Compound & Space group & System & Method & Remark & Result \\
\hline
KCuAlF6 & Pnma & (001) surface, ending in 2 F over F, from the bulk band edges & r2SCAN meta-GGA & - & EA 6.13 eV \\
CuGa2AsSe2 & I-4m2 & (116) surface, ending in CuGa2AsSe2 over CuGa2AsSe2, from the bulk band edges & r2SCAN meta-GGA & - & ionization potential 4.83 eV \\
CaZn$_2$As$_2$ & P$\bar{3}$m1, No. 164 & native Zn interstitial & HSE06 hybrid DFT & further charges may be stable & (2+/+) charge transition level above the VBM 0.18 eV; (2+/+) charge transition level below the CBM 1.10 eV; (+/0) charge transition level above the VBM 0.63 eV; (+/0) charge transition level below the CBM 0.65 eV \\
L10 NiPt & - & single arsenic impurity atom & r2SCAN meta-GGA & it replaces Ni; with a chemical potential of -0.16 eV for the replaced atom & dissolution energy from the elemental solute 0.02 eV \\
magnesium metaborate (MgB$_2$O$_4$) & C2/c, No. 15 & (100)-oriented surface, B termination above 2 O & r2SCAN meta-GGA & - & out-of-plane displacement of outer boron atoms (positive away from the slab centre) -0.31 Å \\
TaS4 & C2/c & (11-1) surface, ending in 3 S over S, from the bulk band edges & HSE06 hybrid DFT & - & ionization potential 4.75 eV \\
orthorhombic CaTiO3 & Pnma & O vacancy, site 4c at 0.48 0.25 0.58 & r2SCAN with HSE06 band edges & further charges may be stable; By its imaginary polar vibration the perfect crystal would distort at 0 K, and these numbers are for the undistorted form & (2+/+) charge transition level above the VBM 3.92 eV; (2+/+) charge transition level below the CBM 0.00 eV; (+/0) charge transition level above the VBM 3.92 eV; (+/0) charge transition level below the CBM 0.00 eV \\
CaMn$_2$As$_2$ & P$\bar{3}$m1, No. 164 & (11$\bar{2}$1)-oriented surface, Mn termination above As & r2SCAN meta-GGA & - & E$_{surf}$ 1.19 J m-2 \\
Ca5(AsO4)3F & P-1 & (101) surface, ending in half a plane of O over Ca, half a plane of O and O & r2SCAN meta-GGA & - & energy of occupied surface states above the valence band maximum 0.33 eV; bulk CBM minus lowest unoccupied surface-state energy 0.14 eV; scalar surface stress ½ Tr f (positive if tensile) -0.6 N/m \\
TiSnO$_4$ & Cm, No. 8 & Ti-site Al, 2a site at (0, 0, 0) & DD-RSH-CAM & - & (+/0) charge transition level above the VBM 1.36 eV; (+/0) charge transition level below the CBM 3.49 eV; (0/-) charge transition level above the VBM 1.63 eV; (0/-) charge transition level below the CBM 3.22 eV \\
Ca8AsP3I4 & R-3m & Mn on Ca's site, site 18h at 0.16 0.84 0.6 & DD-RSH-CAM & - & (+/0) charge transition level above the VBM 0.08 eV; (+/0) charge transition level below the CBM 2.67 eV \\
BaAl$_4$S$_7$ & Pmn2$_1$, No. 31 & Ba-site vacancy & r2SCAN with HSE06 band edges & further charges may be stable & unpaired electron number in the q = +2 state 0.00; unpaired electron number in the q = -1 state 1; unpaired electron number in the q = -2 state 0.00 \\